DFT results

compound  space group  case  functional  remark  result
ZrRuRhGa  F-43m  -  rev-vdW-DF2  -  calculated bandgap 0.00 eV
RhAg$_{2}$In  P4/mmm  neutral silver vacancy defect, 32-atom cell  optB86b-vdW  -  DOS near E$_{F}$ (about ±0.4 eV) 0.305 states/eV per atom
orthorhombic PtSi  -  -  HISS  -  DOS near E$_{F}$ (about ±0.4 eV) 0.176 states/eV per atom
Mo3Ru5  P-6m2  -  r2SCAN  -  length of lattice vector a 2.741 angstrom; c-axis lattice parameter 17.55 angstrom; density ρ 11.54 g/cm³; average nearest-neighbor distance ⟨d$_{NN}$⟩ 2.693 angstrom; minimum nearest-neighbour distance 2.648 angstrom
PuCo$_{2}$Si$_{2}$  Fmmm  -  HSEsol  -  DOS near E$_{F}$ (about ±0.4 eV) 0.272 states/eV per atom; max. atomic spin moment m$_{s}$ 4.698 μ_B
Sn$_{6}$Ge$_{2}$Te$_{3}$Se$_{5}$  I4/mmm  -  PBEsol  doubtful: the cell and its end members may not have kept one structure  enthalpy of mixing ΔH$_{mix}$ from the P4/mmm end members Sn$_{3}$GeTe$_{4}$ and Sn$_{3}$GeSe$_{4}$ 11.43 meV atom⁻¹
WSTe  Pmma  free-standing 2D crystal, 2 layers  LDA  -  calculated bandgap 1.10 eV
Cu$_{4}$SnSiS$_{6}$  Cm  -  r2SCAN  -  density ρ 4.390 g/cm³; average nearest-neighbor distance ⟨d$_{NN}$⟩ 2.228 angstrom; length of lattice vector a 6.494 angstrom; b-axis lattice constant 11.22 angstrom; c-axis lattice parameter 6.495 angstrom; ∠(a, c) of the conventional cell 108.5 °
ordered Mg$_{0.5}$Zn$_{0.5}$S  I$\bar{4}$2d  (110)-oriented surface, 7.8 Å film  r2SCAN+D4  -  electron affinity χ 3.00 eV
Cd$_{7}$ZnS$_{5}$Se$_{3}$  P3m1  iodine replacing selenium (site 1 of 3), 1 in 9  PET-OMAD-S (machine-learned potential)  -  substitution energy 0.56 eV
MgRuIrGe  F$\bar{4}$3m  neutral ruthenium on the iridium site, 32-atom cell, from the pure elements  r2SCAN  -  defect formation energy 0.74 eV
Ba$_{2}$AgSi  R3m  (11$\bar{2}$0)-oriented surface, 9.1 Å film  r2SCAN+SOC  -  DOS near E$_{F}$ (about ±0.2 eV) 0.621 states/eV per atom
HfSc$_{2}$PdCu$_{2}$Zn$_{3}$  Amm2  -  PBEsol  -  density ρ 8.086 g/cm³; average nearest-neighbor distance ⟨d$_{NN}$⟩ 2.612 angstrom; length of lattice vector a 3.318 angstrom; b-axis lattice constant 12.24 angstrom; c-axis lattice parameter 7.061 angstrom; average distance from Hf to its 13 nearest neighbors 2.918 angstrom
Cs3Li2Br5  Imm2  neutral Cs vacancy (site 2 of 2), 30-atom cell  PBEsol  doubtful: it relaxed to a cell whose proportions differ from the given one's by over 8%  net spin magnetisation per cell 0.657 μ_B; max. atomic spin moment m$_{s}$ 0.099 μ_B
Cs$_{2}$SnSb$_{2}$  C2/c  neutral antimony vacancy defect, 30-atom cell, from the pure elements  r2SCAN+D3(BJ)  doubtful: it includes the strain energy of another functional's geometry  defect formation energy 1.25 eV
MgB$_{4}$  Pnma  -  SCAN+rVV10  -  calculated direct gap E$_{g}$,dir 0.853 eV
Ca3GeN3  R-3  neutral Ca vacancy, 28-atom cell, from the pure elements  HSE06  -  defect formation energy 3.33 eV
Mg$_{3}$PtAl$_{3}$Ge$_{2}$  P$\bar{6}$2m  silicon replacing germanium, 1 in 6  MS-PBEl  doubtful  DOS near E$_{F}$ (about ±0.4 eV) 0.234 states/eV per atom
In$_{5}$AlAs$_{4}$Sb$_{2}$  P1  neutral arsenic on the indium site (site 1 of 5), 24-atom cell  HSE06  -  calculated largest gap near E$_{F}$ 0.200 eV; calculated E$_{LUMO}$ − E$_{HOMO}$ 0.200 eV
GdCrO4  -  (110) film, about 10 Å thick, with Se for the outermost O  PBEsol  -  DOS near E$_{F}$ (about ±0.2 eV) 0.563 states/eV per atom; degree of spin polarisation around E$_{F}$ 99.16 %; max. atomic spin moment m$_{s}$ 6.886 μ_B
HfS$_{2}$  C2/m  -  rVV10  -  cell volume per atom 23.0 Å³/atom
MoRu$_{2}$Ni  Imm2  (100)-oriented surface, 5.4 Å film  r2SCAN+rVV10  doubtful: it includes the strain energy of another functional's geometry  specific surface energy 3.22 J m⁻²
Ca$_{2}$AuCu  P4/mmm  -  HSEsol  -  DOS near E$_{F}$ (about ±0.4 eV) 0.563 states/eV per atom
ullmannite-type IrSbSe  -  (001)-oriented surface, 9.3 Å film  PBEsol  -  specific surface energy 1.27 J m⁻²
Hf$_{4}$AuZnC$_{2}$  P$\bar{6}$m2  (11$\bar{2}$0)-oriented surface, 4.9 Å film  PBEsol  -  DOS near E$_{F}$ (about ±0.2 eV) 0.786 states/eV per atom
Tl$_{3}$CoCl$_{5}$  I4/mcm  neutral thallium self-interstitial, 36-atom cell, from the pure elements  PBEsol  doubtful: it relaxed to a cell whose proportions differ from the given one's by over 8%  defect formation energy 0.55 eV
Hf5AgSn3  P63/mcm  neutral Hf-on-Ag antisite, 36-atom cell  r2SCAN-L  -  DOS near E$_{F}$ (about ±0.4 eV) 0.709 states/eV per atom
TiTe$_{5}$  Cmcm  free-standing 2D crystal, 1 layer  optB86b-vdW  -  DOS near E$_{F}$ (about ±0.2 eV) 0.133 states/eV per atom
Rh$_{3}$Co$_{5}$  I$\bar{4}$m2  -  PBEsol  -  net magnetic moment μ 1.14 Bohr magnetons per atom
Y$_{2}$Pt$_{3}$Cu  P6$_{3}$/mmc  (10$\bar{1}$0)-oriented surface, 4.7 Å film  HISS  -  work function 3.56 eV
NaAg$_{4}$Cl$_{5}$  I4/mmm  (100)-oriented surface, 3.9 Å film  PBEsol  -  specific surface energy 0.29 J m⁻²
IrPdCuGa  F$\bar{4}$3m  (110)-oriented surface, 10.6 Å film  HISS  -  DOS near E$_{F}$ (about ±0.2 eV) 0.298 states/eV per atom